Computed values

With r²SCAN+rVV10 with HSE06 band edges, we obtain for tetragonal BaTiO3(100) covered by cubic KH(100) a valence offset (film less substrate) of 0.525 eV and a conduction offset (film less substrate) of 1.75 eV.
Calculations on Pm-3m KHgF3(110) on I-42d CuInS2(110) with r²SCAN+rVV10 with HSE06 band edges yield a valence offset (film less substrate) of -1.47 eV and a conduction offset (film less substrate) of -0.489 eV.
Calculations on cubic LiI(110) covered by orthorhombic Cu2ZnSiS4(010), fit 2 with r²SCAN+rVV10 with HSE06 band edges yield a valence offset (film less substrate) of 0.914 eV and a conduction offset (film less substrate) of -1.35 eV.
With r²SCAN+rVV10 with HSE06 band edges, we obtain for F-43m CdTe(110) on P21/m V2O5(001) a valence offset (film less substrate) of 2.44 eV and a conduction offset (film less substrate) of 0.902 eV.
With r²SCAN+rVV10 with HSE06 band edges, we obtain for monoclinic Ag2SiS3(001) covered by SnSe(010) (Cmcm) a valence offset (film less substrate) of 1.30 eV and a conduction offset (film less substrate) of -0.722 eV.
Calculations on P-3m1 Er2O2Se(0001) on R-3c Al2O3(0001) with r²SCAN+rVV10 with HSE06 band edges (remark: 4f levels left out) yield a valence offset (film less substrate) of 3.97 eV and a conduction offset (film less substrate) of -1.25 eV.
Calculations on tetragonal CuAlTe2(110) covered by orthorhombic RbO(011), fit 2 with r²SCAN+rVV10 with HSE06 band edges yield a valence offset (film less substrate) of 0.376 eV and a conduction offset (film less substrate) of 1.76 eV.
With r²SCAN+rVV10 with HSE06 band edges, we obtain for Pnma Sb2S3(100) on I41/a BaWO4(001) a valence offset (film less substrate) of 2.44 eV and a conduction offset (film less substrate) of -1.99 eV.
Calculations on I4/m XeIF7(001) on I4/mmm Ca2ZnN2(001) with r²SCAN+rVV10 with HSE06 band edges yield a valence offset (film less substrate) of -1.53 eV and a conduction offset (film less substrate) of 1.57 eV.
With r²SCAN+rVV10 with HSE06 band edges, we obtain for trigonal CaMg2Sb2(10-11) covered by cubic Y2O3(110) a valence offset (film less substrate) of -4.12 eV and a conduction offset (film less substrate) of 0.385 eV.
With r²SCAN+rVV10 with HSE06 band edges, we obtain for cubic Cu2O(111) covered by orthorhombic AlGaN2(110) [wurtzite (10-10)], fit 2 a valence offset (film less substrate) of -1.16 eV and a conduction offset (film less substrate) of 1.28 eV.
Calculations on P42/nmc HfO2(101) on P63/mmc CaIn2P2(0001) with r²SCAN+rVV10 with HSE06 band edges yield a valence offset (film less substrate) of -4.12 eV and a conduction offset (film less substrate) of 1.04 eV.
With r²SCAN+rVV10 with HSE06 band edges, we obtain for Pnma CaMnO3(100) on Pm-3m Sr3BiN(110) a valence offset (film less substrate) of -2.09 eV and a conduction offset (film less substrate) of -0.901 eV.
Calculations on Pnma Sb2S3(101) on I-42d CuGaSe2(110), fit 2 with r²SCAN+rVV10 with HSE06 band edges yield a valence offset (film less substrate) of -0.949 eV and a conduction offset (film less substrate) of -0.528 eV.
Calculations on cubic Si(100) covered by cubic SrTe(100), fit 2 with r²SCAN+rVV10 with HSE06 band edges yield a valence offset (film less substrate) of -1.39 eV and a conduction offset (film less substrate) of -0.308 eV.
With r²SCAN+rVV10 with HSE06 band edges, we obtain for tetragonal Ca2ZnN2(001) covered by cubic GaSb(110) a valence offset (film less substrate) of 0.116 eV and a conduction offset (film less substrate) of -0.868 eV.